{"formula": "fluorinated α-Al2O3(0001), with 15.3 F per nm²", "case": "top Al atom (originally bonded to 3 O and 3 F) carrying 3 CH3COO (the surface has 3 F fewer), 1.37 nm² cell", "xc": "r²SCAN+rVV10", "Bader charge on Al [e]": 2.62, "total Bader charge of the ligands [e]": -2.55, "outward displacement Δz of the aluminum atom [Å]": 1.86, "shortest Al–surface bond length [Å]": 1.74, "remaining back-bond count of the Al atom to the surface": 2}